Calculations on GaAs [P63/mmc] with SevenNet-0 (machine-learned potential) yield a K0 of 64 GPa. As measured, GaAs (F-43m) has a bulk modulus of 75.5 GPa.
With GGA-PBEsol, we obtain for Nb2TaN3 [Amm2] a formation energy of -1.37 eV/atom.